DFT results

[PBEsol] perovskite CaTiO3 with 1 Na for Ca and 1 F for O in 8 formula units, lowest arrangement found, stress-free, space group Pm, pseudocubic axes a ≤ b ≤ c (remark: not checked against measurements; the perovskite cell's tilts and polarity may come from its cation order): average bond angle at anions shared by neighboring octahedra = 153.8 degrees, largest absolute difference between a cell angle and 90° = 1.0 degrees